| Crystal | Case | Functional | Ionization energy [eV] |
|---|---|---|---|
| SnS2 | freestanding sheet | HSE06 | 7.3 |